Calculated properties

According to rev-vdW-DF2, Mo2SnSe6 [Cm, monoclinic] (-1.6% (001) biaxial strain) has a V/N of 22.0 Å³/atom.

At the DFT (PBEsol) level, Hf2Zr2RuRh3 [Cm] shows a V/N of 17.3 Å³/atom.